{"compound": "[B(H3SiO4)(OH)3]⁻ in aqueous solution", "system": "tetrahedral, singlet, ligand bound by 1 O, protonated at O ×3; ligand, in any protonation state: silicate", "method": "B3LYP-D4/C-PCM with no outer waters", "bond length from B to the ligand's O [Å]": 1.488, "shortest bond length from B to hydroxide [Å]": 1.467, "longest bond length from B to hydroxide [Å]": 1.498}